compound	symmetry	functional	result	experiment
In2Pd2La	P2_1/m	MS2	density ρ 9.17 g/cm³; electronic DOS g(E_F) 0.44 per eV per atom	-
CrTi5	Cmmm	r²SCAN	density ρ 4.74 g/cm³; formation energy with respect to competing phases 56 meV/atom; E_coh 4.43 eV/atom; electronic DOS g(E_F) 0.84 per eV per atom	-
BiSbS3	Pnma	r²SCAN+rVV10	density ρ 5.68 g/cm³; formation energy with respect to competing phases 4 meV/atom; E_coh 3.30 eV/atom	-
Cr8Sc7YTe8O48	P-1	r²SCAN+U	density ρ 5.31 g/cm³; formation energy with respect to competing phases 22 meV/atom	-
nickel(II) tellurite	Pnma	r²SCAN+U+rVV10	density ρ 6.74 g/cm³; formation energy with respect to competing phases 25 meV/atom	-
zirconium tritelluride	P2_1/m	r²SCAN+rVV10	density ρ 6.67 g/cm³; formation energy with respect to competing phases -16 meV/atom; E_coh 4.20 eV/atom; electronic DOS g(E_F) 0.30 per eV per atom	density = 6970 kg/m³
Pt3Ca2O8	R-3m	r²SCAN	density ρ 7.67 g/cm³; formation energy with respect to competing phases -19 meV/atom; E_coh 4.92 eV/atom	-
Ga3PdSr	Cmcm	GGA-PBEsol	density ρ 6.80 g/cm³; formation energy with respect to competing phases -29 meV/atom; electronic DOS g(E_F) 0.28 per eV per atom	-
Ga15AgSe40	P1	r²SCAN+rVV10	density ρ 4.99 g/cm³; formation energy with respect to competing phases 41 meV/atom; E_coh 3.23 eV/atom	-
Au2PdTi	Pmmn	r²SCAN	density ρ 14.10 g/cm³; formation energy with respect to competing phases -4 meV/atom; E_coh 4.39 eV/atom; electronic DOS g(E_F) 0.37 per eV per atom	-
Ge2BP	I-42d	r²SCAN	density ρ 4.62 g/cm³; formation energy with respect to competing phases 224 meV/atom; E_coh 4.34 eV/atom	-
Ti2BeB3	Pmm2	r²SCAN	density ρ 4.19 g/cm³; formation energy with respect to competing phases 46 meV/atom; E_coh 6.13 eV/atom; electronic DOS g(E_F) 0.25 per eV per atom	-
Ge3TeS2	P3m1	vdW-DF3-opt2	density ρ 5.02 g/cm³; formation energy with respect to competing phases 53 meV/atom	-
Chevrel phase Mo6ErS8	-	r²SCAN	density ρ 6.13 g/cm³; formation energy with respect to competing phases -19 meV/atom; electronic DOS g(E_F) 0.37 per eV per atom	-
sodium metaborate	R-3c	r²SCAN	density ρ 2.54 g/cm³; formation energy with respect to competing phases -27 meV/atom; E_coh 5.67 eV/atom	density = 2.464 g/cm³ (hexagonal)
Cu4Zr3Ge2	P-62m	r²SCAN	density ρ 7.85 g/cm³; formation energy with respect to competing phases -16 meV/atom; E_coh 5.02 eV/atom; electronic DOS g(E_F) 0.36 per eV per atom	-
LiMn2F7	C2/c	r²SCAN+U	density ρ 3.63 g/cm³; formation energy with respect to competing phases 13 meV/atom	-
Sc4KTe6	Cmcm	r²SCAN+rVV10	density ρ 5.08 g/cm³; formation energy with respect to competing phases 78 meV/atom; E_coh 4.37 eV/atom; electronic DOS g(E_F) 0.34 per eV per atom	-
Mo2NbO6	P4_2/mnm	r²SCAN	density ρ 6.11 g/cm³; formation energy with respect to competing phases 54 meV/atom; E_coh 6.16 eV/atom	-
pseudobrookite-type cobalt dititanate	-	r²SCAN+U	density ρ 4.24 g/cm³; formation energy with respect to competing phases -5 meV/atom	-
MgHg2Cd2Se5	C2	r²SCAN+rVV10	density ρ 6.17 g/cm³; formation energy with respect to competing phases 22 meV/atom; E_coh 2.61 eV/atom	-
InSbO2	P63/mmc	r²SCAN	density ρ 6.97 g/cm³; formation energy with respect to competing phases 124 meV/atom; E_coh 3.98 eV/atom; electronic DOS g(E_F) 0.14 per eV per atom	-
In2SbAs	P-4m2	r²SCAN	density ρ 5.57 g/cm³; formation energy with respect to competing phases 25 meV/atom; E_coh 2.85 eV/atom; electronic DOS g(E_F) 0.00 per eV per atom	-
Cd2MgTe3	Cc	r²SCAN	density ρ 5.03 g/cm³; formation energy with respect to competing phases 2 meV/atom; E_coh 2.51 eV/atom	-